{"compound": "CaTe", "space_group": "#194", "method": "DFT (r2SCAN)", "calculated lowest direct bandgap [eV]": 2.37}
{"compound": "SrLaRh2Si2", "space_group": "P4/nmm", "method": "r2SCAN+rVV10", "net spin moment [μB per atom]": 0.00}
{"compound": "TaC/10 ML AlN/GaN under −2.2% strain with In in channel plane 4", "method": "Our DFT code (LDA)", "remark": "planes in order from the GaN", "sheet carrier density [10¹²/cm²]": 15.1, "mean energy barrier height [eV]": 2.28, "buckling of the flattest nitride plane [angstrom]": 0.58, "electron gas depth [angstrom]": 7.82, "subband spacing [eV]": 1.19}
{"compound": "BaSiAs2", "space_group": "#119", "method": "hybrid DFT (HSE06)", "calculated lowest direct bandgap [eV]": 0.58}
{"compound": "TlNi2Se2", "space_group": "I4/mmm", "system": "(001) surface, no spin", "method": "DFT (PBE)", "E_surf [J/m²]": 0.14}
{"compound": "Li3LuI6", "space_group": "#12", "system": "I vacancy", "method": "the study of a defect (r2SCAN+rVV10, against HSE06's band edges)", "E_form (mid-gap Fermi level, growth conditions favoring the defect) [eV]": 0.26}
{"compound": "Si: silicon with 4 H added, structure 8cc986", "method": "DFT (r2SCAN)", "energy change from the start [eV]": -0.20}
{"compound": "C in GaN", "method": "HSE06 with charge correction, and PBE+U band edges corrected to HSE06", "defect level above the VBM [eV]": 0.9545}
{"compound": "AcOF", "space_group": "#216", "method": "DFT (r2SCAN)", "V/N [A^3/atom]": 17.6}
{"compound": "LaThBiN", "space_group": "#129", "method": "DFT (r2SCAN)", "V/N [A^3/atom]": 26.7}
{"compound": "NH-bridged Si dimer with one Cl on each Si atom", "method": "DFT (PBE)", "strain and steric energy penalty [eV per dimer]": 0.67, "ionisation energy [eV]": 5.26}
{"compound": "BiAsO4", "space_group": "#141", "method": "r2SCAN+D4", "ρ [g/cm3]": 6.82, "measured": "BiAsO4 (rooseveltite, monazite type, P21/c): density = 6.86 g/cm³"}
{"compound": "K3Na3Tb2Cl12", "space_group": "Ia-3d", "method": "r2SCAN+rVV10", "ρ [g/cm3]": 2.60, "E_compound − E_competing phases [meV per atom]": 58}
{"compound": "CaAl2O4", "space_group": "P21/m", "method": "DFT (r2SCAN)", "formation energy from the elements [eV atom⁻¹]": -3.33, "measured": "CaAl2O4 (orthorhombic): formation enthalpy = -2326 kJ/mol"}
{"compound": "CuAlTe2", "space_group": "#26", "method": "DFT (r2SCAN)", "V/N [A^3/atom]": 27.4}
{"compound": "Pd2Au2ZnGa3", "space_group": "#1", "method": "DFT (r2SCAN)", "ρ [g/cm3]": 11.80, "E_compound − E_competing phases [meV per atom]": 33, "cohesion energy [eV atom⁻¹]": 3.54, "electronic DOS g(EF) [per eV per atom]": 0.17}
{"compound": "GaSb–AlSb alloy (40% AlSb) doped with Ge to 10^19.5 cm⁻³, grown at 450 °C, anion share 0.5 and a hydrogen partial pressure of 10^−3 bar, with a post-growth anneal at 350 °C", "method": "VASP (PBEsol with hybrid band edges)", "log₁₀(p/cm⁻³)": 19.09, "acceptor binding energy [eV]": 0.0187, "log₁₀ solid solubility (cm⁻³)": 19.42, "dopant supersaturation [eV]": 0.0139}
{"compound": "Cr³⁺-doped Cs2NaYF6 at 8 GPa", "method": "embedded-cluster CASCI(3,5) on r2SCAN orbitals", "⁴A_2 → ²E transition energy [eV]": 1.953, "⁴T_2 absorption band maximum [eV]": 1.797, "emission photon energy [eV]": 1.449}
{"compound": "C15 LaOs2", "space_group": "Fd-3m", "system": "(111) surface, another cut", "method": "DFT (PBE)", "E_surf [J/m²]": 1.46}
{"compound": "Au/Pd(111) surface strained by +1%", "method": "VASP (RPBE)", "centre of gravity of the d band [eV]": -2.99, "minimum site-exchange energy with the second layer [eV]": 0.16, "upward shift of OH from the scaling line [eV]": 0.18, "oxygen reduction overvoltage [V]": 0.829}
{"compound": "LiBi3O6", "space_group": "#146", "method": "r2SCAN+rVV10", "calculated lowest direct bandgap [eV]": 2.51}
{"compound": "Ba2Rh5B4", "space_group": "#70", "method": "DFT (r2SCAN)", "formation energy from the elements [eV atom⁻¹]": -0.53}
{"compound": "CsSn2O2F5", "space_group": "#65", "method": "r2SCAN+rVV10", "ρ [g/cm3]": 4.50, "E_compound − E_competing phases [meV per atom]": 82, "cohesion energy [eV atom⁻¹]": 4.34}
{"compound": "Cs3LuAs2", "space_group": "Pccm", "method": "hybrid DFT (HSE06)", "calculated lowest direct bandgap [eV]": 1.23}
{"compound": "SrNi2", "space_group": "Fd-3m", "method": "DFT (r2SCAN)", "V/N [A^3/atom]": 16.6}
{"compound": "AcRhN", "space_group": "#123", "method": "DFT (r2SCAN)", "formation energy from the elements [eV atom⁻¹]": -0.92}
{"compound": "AlOCl", "space_group": "Pmmn", "method": "hybrid DFT (HSE06)", "calculated lowest direct bandgap [eV]": 7.61}
{"compound": "LiSrBi", "space_group": "Pnma", "method": "r2SCAN+rVV10", "formation energy from the elements [eV atom⁻¹]": -1.01}
{"compound": "Al2SnSe4", "space_group": "#5", "method": "hybrid DFT (HSE06)", "calculated energy gap [eV]": 1.32}
{"compound": "VO3 (threefold site) adjacent to Sr in HfO2 with Δμ(O) = −4.5 eV", "method": "VASP (PBEsol, Makov-Payne)", "remark": "Fermi level 2 eV below the conduction edge", "defect formation energy [eV]": 2.56}
{"compound": "LiSiBO4", "space_group": "I-4", "method": "DFT (r2SCAN)", "formation energy from the elements [eV atom⁻¹]": -2.77}
{"compound": "BAs with Be impurities at 10^18.75 cm⁻³, grown at 900 °C under conditions corresponding to 0.5 on a scale from anion-poor (0) to anion-rich (1)", "method": "Our DFT code (r2SCAN)", "log₁₀(p/cm⁻³)": 18.75, "log₁₀ solid solubility (cm⁻³)": 19.52, "dopant supersaturation [eV]": -0.358}